DFT results

| Compound | Theory | Energy change on exchange with a surface atom [eV] |
|---|---|---|
| cobalt adatom on magnesium (0001) | r2SCAN+rVV10 | -0.981 |
| lone Mo atom adsorbed on Pt(111) with both in-plane lattice constants expanded by 3% | PBEsol | -1.208 |